{"formula": "Rb2AgCuBr6", "sg": "I4/mmm", "xc": "r²SCAN+rVV10", "cell volume per atom [Å^3/atom]": 28.5}
{"formula": "ordered NiSe1.5S0.5", "sg": "P2/m", "xc": "r²SCAN", "formation enthalpy [eV atom⁻¹]": -0.33}